Computed values

Q: What does PBE give for tetragonal NaLaMn<sub>2</sub>O<sub>6</sub> (P4/mmm, #123) (ferromagnetic) (remark: doubtful)?
A: The density of states within about 0.2 eV of the Fermi level is 0.119 states/eV per atom and the spin polarisation near the Fermi level is 99.90 %.

Task: estimate the r2SCAN result for a two-dimensional structure of gallium antimonide (remark: doubtful).
Answer: density of states within about 0.2 eV of the Fermi level 0.071 states/eV per atom